Computed values

| crystal | system | theory | remark | result |
|---|---|---|---|---|
| H_Ni defect 1.4 Å beneath the Al-terminated (100) surface of NiAl | H sits at the side of the vacancy, whose formation is included | r²SCAN+rVV10 on rescaled rev-vdW-DF2 geometries | the same calculation in rev-vdW-DF2 missed its lab check on pure metals; the clean slab may be magnetic; metastable, as the impurity lies lower away from the site | substitution energy (H taken from gaseous ½ H2, Ni returned to ferromagnetic solid Ni) 1.39 eV |
| (001)Si/SiO$_{2}$ structure (model no. 3) | Si atom (bonded to 1 H at 1.48 Å and 3 Si at 2.31 to 2.33 Å; bonded to the added H; 2.1 Å into the Si from the interface) at a Si vacancy with added 3 H (charge +1; 3.3 Å into the Si from the interface) in a stack | HSE06 ΔSCF | atoms' shifts narrowly missed their lab check; one small model of the interface; the frozen core made Si's shifts 12% too large in test molecules | core-level Si 2p binding-energy shift (relative to the mean line inside the Si without the defect) 0.11 eV |
| acid dissociation [Mn(C$_{3}$H$_{2}$O$_{4}$)(H$_{2}$O)$_{4}$] ⇌ [Mn(C$_{3}$H$_{2}$O$_{4}$)(OH)(H$_{2}$O)$_{3}$]⁻ + H⁺ in water | ligand, in any protonation state: malonate | ωB97M-V/SMD//B3LYP-D4 with no outer waters and a literature proton hydration energy | this method missed its lab check; the method's mean absolute error on like measurements is 4.1 log units | pKa at 25 °C 14.4; standard Gibbs energy of reaction at 25 °C 82.1 kJ/mol |
| the reaction SiH2Cl2* → SiH2Cl* + Cl* on Si-terminated tetragonal WSi2(112) precovered with 12.9 O per nm² | 1.24 nm² cell | RPBE//rev-vdW-DF2 | the barrier may be too high, as the path starts above the reactants' lowest state; the surface itself rearranges; the layer rearranges into a higher form than its reference, and a lower one may exist; may include a further rebuilding of the surface | energy of the transition state relative to the gas-phase reactant 3.05 eV |